Simulation summary

Formula & Symmetry & experiment & Method & Remark & Result \\
\hline
HgF2 & Fm-3m & - & r2SCAN+rVV10 & - & calculated minimum direct band gap 1.44 eV \\
Cu2Ag2O3 & I4_1/amd & Cu2Ag2O3 (I41/amd): optical gap 2.2 eV (direct, RF magnetron sputtered film) & r2SCAN+U & - & calculated minimum direct band gap 1.28 eV \\
SrNd4Si3O13 & P63 & - & hybrid DFT (HSE06) & 4f levels left out & calculated minimum direct band gap 6.39 eV; calculated energy gap including spin-orbit interaction 6.36 eV \\
CuYSrS3 & Pnma & - & hybrid DFT (HSE06) & - & calculated minimum direct band gap 2.23 eV \\
double perovskite calcium orthotellurate & - & - & hybrid DFT (HSE06) & - & calculated minimum direct band gap 5.74 eV \\
Sc6TeO12 & R-3 & - & hybrid DFT (HSE06) & - & calculated minimum direct band gap 5.41 eV; calculated energy gap including spin-orbit interaction 5.41 eV \\
Cu2HgGeSeS3 & Cm & - & hybrid DFT (HSE06) & - & calculated minimum direct band gap 1.02 eV; volumetric mass density 5.70 g/cm^3; energy relative to competing phases 12 meV atom⁻¹ \\
MoLuO4 & P2/c & - & hybrid DFT (HSE06) & - & calculated minimum direct band gap 1.81 eV; calculated energy gap including spin-orbit interaction 1.64 eV; volumetric mass density 7.94 g/cm^3; energy relative to competing phases 22 meV atom⁻¹ \\
TiSrGeO5 & P2_1/c & - & hybrid DFT (HSE06) & - & calculated minimum direct band gap 4.72 eV \\
CsCdI3 (cesium cadmium triiodide) & P6_3/mmc & - & r2SCAN+rVV10 & - & calculated minimum direct band gap 2.45 eV \\
Cd3In2Se6 & R3 & - & hybrid DFT (HSE06) & - & calculated minimum direct band gap 1.67 eV \\
anhydrite (CaSO4) & Cmcm & - & hybrid DFT (HSE06) & - & calculated minimum direct band gap 8.70 eV \\
CdI2-type cobalt(II) iodide & - & - & r2SCAN+rVV10 & - & calculated minimum direct band gap 1.10 eV \\
VNbO5 & Pnma & - & hybrid DFT (HSE06) & - & calculated minimum direct band gap 3.31 eV \\
Sr6BiAl(BO3)6 & R-3 & - & hybrid DFT (HSE06) & - & calculated minimum direct band gap 5.59 eV; calculated energy gap including spin-orbit interaction 4.48 eV \\
MgTiF6 (magnesium hexafluorotitanate) & Fm-3m & - & PBE0 & - & calculated minimum direct band gap 7.74 eV; volumetric mass density 2.71 g/cm^3; energy relative to competing phases -73 meV atom⁻¹ \\
InYS3 & P2_1/m & - & hybrid DFT (HSE06) & - & calculated minimum direct band gap 3.04 eV \\
AlInSb2 & P-4m2 & - & hybrid DFT (HSE06) & - & calculated minimum direct band gap 1.17 eV \\
Mg2Sc3CrS8 & R-3m & - & hybrid DFT (HSE06) & - & calculated minimum direct band gap 2.79 eV \\
Sr2TmBiO6 & P21/c & - & r2SCANh & 4f levels left out & calculated minimum direct band gap 3.96 eV; calculated energy gap including spin-orbit interaction 3.79 eV \\
LiGe2VO6 & P21/c & - & hybrid DFT (HSE06) & - & calculated minimum direct band gap 3.32 eV; calculated energy gap including spin-orbit interaction 3.32 eV \\
CaSn(BO3)2 & R-3 & density 4.2 g/cm³ (nordenskiöldine, dolomite type, natural mineral) & hybrid DFT (HSE06) & - & calculated minimum direct band gap 6.29 eV; calculated energy gap including spin-orbit interaction 5.91 eV; volumetric mass density 4.16 g/cm^3; energy relative to competing phases -13 meV atom⁻¹ \\
MgHo2GeO6 & P2_1/c & - & hybrid DFT (HSE06) & 4f levels left out & calculated minimum direct band gap 6.67 eV; calculated energy gap including spin-orbit interaction 6.65 eV \\
InAsS3 & Cmc2_1 & - & HSE06+D3 & - & calculated minimum direct band gap 2.00 eV; volumetric mass density 4.58 g/cm^3; energy relative to competing phases 31 meV atom⁻¹ \\
RhBiS & P2_13 & - & hybrid DFT (HSE06) & - & calculated minimum direct band gap 1.32 eV \\
irarsite (IrAsS) & P2_13 & - & DFT (r2SCAN) & - & calculated minimum direct band gap 2.37 eV \\
CdBaAsF & P4/nmm & - & hybrid DFT (HSE06) & - & calculated minimum direct band gap 1.65 eV \\
Al2HgS4 & I-4 & - & hybrid DFT (HSE06) & - & calculated minimum direct band gap 3.29 eV \\
BeCd4Te5 & Imm2 & - & hybrid DFT (HSE06) & - & calculated minimum direct band gap 1.83 eV \\
KLi2P & Pmmn & - & hybrid DFT (HSE06) & - & calculated minimum direct band gap 1.75 eV \\
BiSc3B4O12 & R32 & - & DFT (r2SCAN) & - & calculated minimum direct band gap 4.45 eV \\
4H-SnSe2 & P63mc & SnSe2 (CdI2 type, P-3m1): smallest direct gap 1.62 eV (single crystal, 300 K, forbidden direct transitions, optical absorption edge) & optB86b-vdW & - & calculated minimum direct band gap 0.50 eV \\